DFT results

ZrHfN₂ (112̄0) (P6̄m2), 4.8-Å-thick slab
functional: PBEsol
density of states N(E) averaged over approximately EF ± 0.2 eV: 0.658 states/eV per atom

MoPI (P6₃mc), isolated sheet, 4L
functional: r2SCAN
density of states N(E) averaged over approximately EF ± 0.2 eV: 0.347 states/eV per atom

VTa₂ (110) (I4/mmm), 4.5-Å-thick slab
functional: PBEsol
density of states N(E) averaged over approximately EF ± 0.2 eV: 1.565 states/eV per atom

MoTa (100) (Cmmm), 6.4-Å-thick slab
functional: PBE
density of states N(E) averaged over approximately EF ± 0.2 eV: 1.748 states/eV per atom

TiZrN₂ (112̄0) (R3̄m), 6.3-Å-thick slab
functional: PBE
remark: doubtful
density of states N(E) averaged over approximately EF ± 0.2 eV: 0.543 states/eV per atom

TaVC₂ (110) (P4/mmm), 8.7-Å-thick slab
functional: PBEsol
density of states N(E) averaged over approximately EF ± 0.2 eV: 0.565 states/eV per atom

WTiNaO₄ (P3m1)
functional: PBE+D3(BJ)
density of states N(E) averaged over approximately EF ± 0.2 eV: 0.431 states/eV per atom
spin polarization around the Fermi energy: 40.39 %
max. atomic spin moment ms: 0.388 μB

Fe₃Ge (111) (Pm3̄m), 8.4-Å-thick slab
functional: PBE
density of states N(E) averaged over approximately EF ± 0.2 eV: 0.675 states/eV per atom
spin polarization around the Fermi energy: -51.81 %
max. atomic spin moment ms: 2.344 μB

PtSn4 (Ccce), (110) surface, 11.2 Å film
functional: PBEsol
density of states N(E) averaged over approximately EF ± 0.2 eV: 0.447 states/eV per atom

Ti₂CS (112̄0) (P6₃/mmc), 6.3-Å-thick slab
functional: PBEsol
density of states N(E) averaged over approximately EF ± 0.2 eV: 0.526 states/eV per atom

potassium, (110)-oriented slab, ca. 11 Å thick, outermost potassium exchanged for cesium
functional: PBEsol+D3
density of states N(E) averaged over approximately EF ± 0.2 eV: 1.145 states/eV per atom

PtLi, (112̄0)-oriented slab, ~8 Å thick
functional: LDA
density of states N(E) averaged over approximately EF ± 0.2 eV: 0.525 states/eV per atom

Sn₄CuAu₃ (100) (C2/m), 10.8-Å-thick slab
functional: PBEsol
density of states N(E) averaged over approximately EF ± 0.2 eV: 0.483 states/eV per atom

CoFe₃ (010) (Cmmm), 4.0-Å-thick slab
functional: PBE
density of states N(E) averaged over approximately EF ± 0.2 eV: 1.004 states/eV per atom
spin polarization around the Fermi energy: -56.18 %
max. atomic spin moment ms: 2.721 μB

PbTi₃ (0001) (P6₃/mmc), 4.7-Å-thick slab
functional: PBEsol
density of states N(E) averaged over approximately EF ± 0.2 eV: 1.974 states/eV per atom

TiWO₄ (100) (I4̄m2), 7.8-Å-thick slab
functional: LDA
remark: doubtful
density of states N(E) averaged over approximately EF ± 0.2 eV: 0.129 states/eV per atom